Crystal & System & Functional & Remark & Electron collisional ionisation rate coefficient in a Maxwellian plasma with kT_e = 2 eV [m³/s] & Electron collisional ionisation rate coefficient in a Maxwellian plasma with kT_e = 3 eV [m³/s] & Electron collisional ionisation rate coefficient in a Maxwellian plasma with kT_e = 5 eV [m³/s] & Electron collisional ionisation rate coefficient in a Maxwellian plasma with kT_e = 10 eV [m³/s] \\
\hline
gaseous Rh(CO)4 & name: tetracarbonylrhodium & binary-encounter-Bethe (BEB) theory on Hartree-Fock orbitals with an ωB97M-V threshold & not checked against measurements; Hartree-Fock's electronic state may differ from DFT's & 4.1e-16 & 2.6e-15 & 1.5e-14 & 8.3e-14 \\